{"compound": "FrY2CuS4", "space_group": "Cmcm", "method": "r2SCAN", "energy of formation [eV per atom]": -1.9}